## dihafnium sulfide (Hf2S) [P6_3/mmc], (10-10)-oriented surface, 11.7 Å film
DFT-PBE results
DOS near E_F (about ±0.2 eV): 0.744 states/eV per atom

## NbAsP [C2/m], (100)-oriented surface, 15.8 Å film
DFT-PBEsol results
DOS near E_F (about ±0.2 eV): 0.314 states/eV per atom

## EuGe2-type calcium disilicide, (11-20)-oriented surface, 9.7 Å film
DFT (LDA) results
DOS near E_F (about ±0.2 eV): 0.267 states/eV per atom

## CoRh [R-3m], (10-10)-oriented surface, 6.1 Å film
DFT-PBEsol results
DOS near E_F (about ±0.2 eV): 1.622 states/eV per atom
DOS spin polarization near E_F: -32.67 %
largest atomic spin magnetic moment: 1.996 μ_B

## TiO2, (110) film, about 13 Å thick, with Se for the outermost O
DFT (LDA) results
remark: doubtful
DOS near E_F (about ±0.2 eV): 0.238 states/eV per atom

## Ni2SeS [P-6m2], (11-20)-oriented surface, 3.6 Å film
RPBE results
DOS near E_F (about ±0.2 eV): 1.032 states/eV per atom

## NiSi, (001) film, about 11 Å thick
DFT (LDA) results
DOS near E_F (about ±0.2 eV): 0.414 states/eV per atom

## Fe2Co5 [C2/m], (100) surface, 11.8 Å film
DFT (LDA) results
DOS near E_F (about ±0.2 eV): 1.214 states/eV per atom
DOS spin polarization near E_F: -71.91 %
largest atomic spin magnetic moment: 2.950 μ_B

## NbWO4 [P-421m], (100) surface, 4.9 Å film
DFT-PBE results
DOS near E_F (about ±0.2 eV): 0.448 states/eV per atom

## Mo3TaN4 [P-3m1], (10-10)-oriented surface, 4.9 Å film
WC results
DOS near E_F (about ±0.2 eV): 0.464 states/eV per atom

## Hf4CN3 [C2/m], (010) surface, 4.8 Å film
DFT-r2SCAN results
DOS near E_F (about ±0.2 eV): 0.528 states/eV per atom

## In2GaAsSb2 [Imm2], (010) surface, 5.7 Å film
DFT-r2SCAN results
remark: doubtful
DOS near E_F (about ±0.2 eV): 0.572 states/eV per atom